Computed values

compound, space group, system, method, remark, result
Cu₃FLi₄NiO₇, "R3m, #160", -, r²SCAN+U, -, bulk modulus B0 123 GPa
Ag₂FeMg, "P4/nmm, #129", -, r²SCAN, the magnetic order is undecided, magnetic moment per atom 0.71 μB per atom
BaGa₂O₅Pb, "P2, #3", nonmagnetic calculation, r²SCAN+U, -, theoretical density 6.84 g/cm3
Al₂B₂Fe, "P4/mbm, #127", "plane: (0 0 1), along: 1 0 0", r²SCAN, -, ideal strength τ_max for (001)[100] shear 14.9 GPa; critical shear strain γc at peak stress 20 %
AlLiSe₄Sn, "I4̄, #82", -, HSEsol, -, theoretical band gap 2.87 eV
ThMo2Tc3O14, R-3m, -, r²SCAN+U, -, volume per atom 15.6 Å³ per atom
Ca₃IrO₅, "Pmma, #51", -, r²SCAN, -, volume per atom 14.2 Å³ per atom
BiC₃Pd₅, "C2, #5", -, r²SCAN, -, volume per atom 14.3 Å³ per atom
HfMoSnTe₆, "P1̄, #2", -, r²SCAN+rVV10, -, theoretical density 7.20 g/cm3; formation energy with respect to competing phases 64 meV per atom; energy of cohesion 3.90 eV per atom; density of states at the Fermi level 0.33 per eV per atom
FeGaNiO₅Zn, "P3m1, #156", -, HSE06, -, formation energy -1.59 eV per atom
PSbV, "Immm, #71", -, r²SCAN+rVV10, -, maximum on-site magnetic moment 0.57 μ_B; magnetization 0.00 T; magnitude of the spin polarisation P at the Fermi energy 0.00 %; E(lowest non-FM order) − E(FM) -11 meV per magnetic atom
Cu₂O₅Sn, "C2/c, #15", -, r²SCAN+rVV10, -, formation energy -1.10 eV per atom
SrFe2O4, P21, "couplings: orders-hse06, transition: Néel, kelvin: 300", UppASD on a fit to orders in HSE06, -, maximum magnon frequency ν_max (T = 300 K) 26.3 THz; magnon linewidth at the top of the spin-wave spectrum (300 K) 1.3 THz; Néel point adopted for the spin-dynamics calculation 969 K
scandium sesquitelluride, "Fddd, #70", -, r²SCAN, -, theoretical band gap 0.35 eV
Cu₄GeO₄, "I4₁/a, #88", -, r²SCAN, -, theoretical density 5.27 g/cm3; formation energy with respect to competing phases 130 meV per atom; energy of cohesion 4.24 eV per atom
Cu₃Ni₂S₁₁W₂, "P3, #143", -, r²SCAN+rVV10, -, theoretical density 5.34 g/cm3; energy of cohesion 4.51 eV per atom; density of states at the Fermi level 0.38 per eV per atom